When Ir(001) on Al2O3(01−12) (corundum structure) is calculated with r2SCAN+rVV10 (remark: this method failed a lab check: a work of adhesion's change between two substrates), the separation work is 1.91 J/m², the work of adhesion (capped at twice the metal surface energy) is 1.91 J/m² and the Young's contact angle is 118 °. We ran r2SCAN+rVV10 on the trigonal Ta2C(0001)/monoclinic GdNbO4(010) interface (remark: this method failed a lab check: work of separation) and found that its ideal work of separation (W_sep) is 2.06 J/m². We ran r2SCAN+rVV10 on the hexagonal Mg(0001)/hexagonal TaB2(10-11) interface and found that its ideal work of separation (W_sep) is 1.92 J/m², its minimum distance across the interface d_min is 2.31 Å and its contact potential difference is -0.588 eV. We ran r2SCAN+rVV10 on P63/mmc TlInS2(0001) on Fm-3m NaF(100) and found that its ideal work of separation (W_sep) is 0.146 J/m², its minimum distance across the interface d_min is 3.09 Å and its interfacial dipole energy is 0.107 eV. When the triclinic HfZrO4(001) [baddeleyite (001)]/tetragonal CuBS2(101) interface is calculated with r2SCAN+rVV10, the ideal work of separation (W_sep) is 1.19 J/m², the minimum distance across the interface d_min is 1.31 Å and the interfacial dipole energy is -0.462 eV. We ran r2SCAN+rVV10 on the cubic Au(111)/cubic SrCl2(111) interface (remark: this method failed a lab check: work of separation) and found that its ideal work of separation (W_sep) is 0.382 J/m². When the tetragonal TaAs(103)/monoclinic Cu2SiSe3(010) interface is calculated with r2SCAN+rVV10 (remark: this method failed a lab check: work of separation), the ideal work of separation (W_sep) is 0.715 J/m². When a film of Au(111) on ZnO(10−10) is calculated with r2SCAN+rVV10 (remark: this method failed a lab check: a work of adhesion's change between two substrates), the separation work is 1.24 J/m², the work of adhesion (capped at twice the metal surface energy) is 1.24 J/m² and the Young's contact angle is 89.3 °. We ran r2SCAN+rVV10 on the cubic TaIr3(100)/cubic Cu(100) interface and found that its ideal work of separation (W_sep) is 4.21 J/m², its minimum distance across the interface d_min is 2.43 Å and its contact potential difference is 0.428 eV. When a film of W(110) on BaWO4(001) is calculated with r2SCAN+rVV10 (remark: this method failed a lab check: a work of adhesion's change between two substrates), the separation work is 1.34 J/m², the work of adhesion (capped at twice the metal surface energy) is 1.34 J/m² and the Young's contact angle is 131 °. When the hexagonal Pr(0001)/cubic MgAl2O4(111) interface is calculated with r2SCAN+rVV10 (remark: this method failed a lab check: work of separation), the ideal work of separation (W_sep) is 2.77 J/m². We ran r2SCAN+rVV10 on Fm-3m Au(111) on R-3c Al2O3(01-12) (remark: this method failed a lab check: work of separation) and found that its ideal work of separation (W_sep) is 0.884 J/m². We ran r2SCAN+rVV10 on the tetragonal ZrAl3(001)/cubic ZnS(110) interface (remark: this method failed a lab check: work of separation) and found that its ideal work of separation (W_sep) is 1.28 J/m². When P63/mmc AuSn(0001) on P-3m1 BaMg2P2(0001), fit 2 is calculated with r2SCAN+rVV10 (remark: this method failed a lab check: work of separation), the ideal work of separation (W_sep) is 2.14 J/m². We ran r2SCAN+rVV10 on the tetragonal TiAlN2(001) [rock salt (100)]/cubic TiN(100) interface and found that its ideal work of separation (W_sep) is 4.04 J/m², its minimum distance across the interface d_min is 2.04 Å and its contact potential difference is -1.08 eV. We ran r2SCAN+rVV10 on the hexagonal AlN(0001)A/trigonal CaMg2N2(0001) interface and found that its ideal work of separation (W_sep) is 2.31 J/m², its minimum distance across the interface d_min is 1.95 Å and its interfacial dipole energy is 0.267 eV.